Crystal, System, Method, Theoretical smallest direct gap [eV]
molybdenum(IV) telluride (MoTe2), ultrathin sheet, HSE06@PBE, 1.671
bismuth sulphide (Bi2S3), "ultrathin sheet, two monolayers stacked with a 180° twist, sulfur above sulfur", HSE06@PBE, 1.671
gallium monotelluride (GaTe), ultrathin sheet, GLLB-SC, 2.922
ordered In0.5Ga0.5S0.5Se0.5, "ultrathin sheet, bilayer, one layer rotated by 180°, Se directly above In", HSE06+D3(BJ), 2.181